First-principles data

Calculations on Ta2Te3S in P-1 with r2SCAN+rVV10 yield a resistivity times mean free path along worst axis of 69.5 ×10⁻¹⁶ Ω m². With r2SCAN meta-GGA, we obtain for Ag12Ga3Sn in P4/mmm a resistivity times mean free path along worst axis of 11.6 ×10⁻¹⁶ Ω m². Calculations on CaAgGa3 in Cmcm with r2SCAN meta-GGA yield a resistivity times mean free path along worst axis of 16.9 ×10⁻¹⁶ Ω m². Calculations on AgCrIO6 in P-31c with r2SCAN meta-GGA yield a resistivity times mean free path along worst axis of 118 ×10⁻¹⁶ Ω m² and a spin polarisation of current of 100 %. Calculations on Dy2Co12P7 in P-6 with r2SCAN meta-GGA yield a resistivity times mean free path along worst axis of 51.7 ×10⁻¹⁶ Ω m² and a spin polarisation of current of 72 %. Calculations on AgGe13Si17P in Pm with r2SCAN meta-GGA yield a resistivity times mean free path along worst axis of 400 ×10⁻¹⁶ Ω m². Calculations on Mn2IrGa in P4/mmm with r2SCAN meta-GGA yield a resistivity times mean free path along worst axis of 18.0 ×10⁻¹⁶ Ω m². Calculations on Y8Ge3SbTe4 in R-3m with r2SCAN+rVV10 yield a resistivity times mean free path along worst axis of 49.1 ×10⁻¹⁶ Ω m².